Compound & Symmetry & Functional & Result \\
\hline
RbAg$_{3}$TeSe & P3m1, trigonal & DFT-HSE06 & density 4.734 g/cm^3; mean distance to the closest neighbouring atom 2.747 angstrom; lattice parameter a 6.035 angstrom; c 6.845 angstrom; mean interatomic distance between silver and its 6 nearest neighbouring atoms 2.875 angstrom \\
ordered Mo$_{0.5}$W$_{0.5}$S$_{3}$ & C2/m, monoclinic & DFT-r2SCAN & density 5.081 g/cm^3; mean distance to the closest neighbouring atom 2.263 angstrom; lattice parameter a 9.827 angstrom; length of lattice vector b 6.790 angstrom; c 5.609 angstrom; ∠(a, c) of the conventional cell 124.5 deg \\
chalcopyrite MgGeAs$_{2}$ & - & DFT-r2SCAN & density 4.158 g/cm^3; mean distance to the closest neighbouring atom 2.482 angstrom; lattice parameter a 5.957 angstrom; c 11.11 angstrom; mean interatomic distance between arsenic and its 4 nearest neighbouring atoms 2.525 angstrom \\
CuIr3 & Cmmm & DFT-r2SCAN & density 19.34 g/cm^3; mean distance to the closest neighbouring atom 2.668 angstrom; lattice parameter a 5.337 angstrom; length of lattice vector b 7.685 angstrom; c 2.681 angstrom; mean distance between the copper site and the 12 closest atoms 2.689 angstrom \\
Zr3Rh2In3 & P-62m & DFT-r2SCAN & density 8.539 g/cm^3; mean distance to the closest neighbouring atom 2.836 angstrom; lattice parameter a 7.439 angstrom; c 3.343 angstrom; mean distance between the zirconium site and the 12 closest atoms 3.061 angstrom \\
GaAl$_{2}$NAs$_{2}$ & Cm, monoclinic & DFT-PBEsol & density 4.257 g/cm^3; mean distance to the closest neighbouring atom 2.182 angstrom; mean Al NN distance 2.122 angstrom \\
Hg3ZnSeTe3 & Cm & DFT-PBEsol & density 7.490 g/cm^3; mean distance to the closest neighbouring atom 2.648 angstrom; lattice parameter a 14.79 angstrom; length of lattice vector b 4.459 angstrom; c 7.705 angstrom; ∠(a, c) of the conventional cell 99.84 deg \\
ordered La$_{2}$Te$_{1.5}$Se$_{0.5}$S & Pm, monoclinic & r2SCAN+D3(BJ) & density 5.165 g/cm^3; mean distance to the closest neighbouring atom 3.029 angstrom; lattice parameter a 7.730 angstrom; length of lattice vector b 4.465 angstrom; c 10.39 angstrom; ∠(a, c) of the conventional cell 104.1 deg \\
YNiGa$_{2}$ & R$\bar{3}$m, rhombohedral & DFT-r2SCAN & density 6.634 g/cm^3; mean distance to the closest neighbouring atom 2.570 angstrom; lattice parameter a 4.046 angstrom; c 15.21 angstrom; mean distance between the gallium site and the 6 closest atoms 2.562 angstrom \\
Fe$_{6}$Ni$_{3}$Si$_{2}$Ge & Imm2, orthorhombic & DFT-r2SCAN & density 7.814 g/cm^3; mean distance to the closest neighbouring atom 2.429 angstrom; lattice parameter a 4.001 angstrom; length of lattice vector b 12.00 angstrom; c 5.665 angstrom; mean interatomic distance between germanium and its 8 nearest neighbouring atoms 2.476 angstrom \\
ErScO2 & R-3m & DFT-PBEsol & density 6.252 g/cm^3; mean distance to the closest neighbouring atom 2.054 angstrom; lattice parameter a 3.504 angstrom; c 18.30 angstrom; mean distance between the erbium site and the 6 closest atoms 2.291 angstrom \\
NbTaW & Imma, orthorhombic & DFT-r2SCAN & density 13.96 g/cm^3; mean distance to the closest neighbouring atom 2.812 angstrom; lattice parameter a 5.284 angstrom; length of lattice vector b 5.451 angstrom; c 7.559 angstrom; mean distance between the tungsten site and the 6 closest atoms 2.666 angstrom \\
Ag$_{4}$Au$_{2}$In & Cm, monoclinic & DFT-r2SCAN & density 12.44 g/cm^3; mean distance to the closest neighbouring atom 2.900 angstrom; lattice parameter a 9.304 angstrom; length of lattice vector b 4.097 angstrom; c 6.645 angstrom; ∠(a, c) of the conventional cell 97.63 deg \\
TaW$_{2}$VP$_{4}$ & P$\bar{6}$m2, hexagonal & DFT-r2SCAN & density 10.37 g/cm^3; mean distance to the closest neighbouring atom 2.439 angstrom; lattice parameter a 3.232 angstrom; c 12.80 angstrom; mean distance between the vanadium site and the 6 closest atoms 2.397 angstrom \\
HfSn2S3Se3 & R3 & r2SCAN+D3(BJ) & density 5.578 g/cm^3; mean distance to the closest neighbouring atom 2.584 angstrom; lattice parameter a 6.483 angstrom; c 18.38 angstrom; mean distance between the hafnium site and the 3 closest atoms 2.510 angstrom \\
Sn2Hg4Se5Te & P3m1 & DFT-r2SCAN & density 6.850 g/cm^3; mean distance to the closest neighbouring atom 2.764 angstrom; lattice parameter a 4.752 angstrom; c 19.36 angstrom; mean distance between the tin site and the 4 closest atoms 2.780 angstrom \\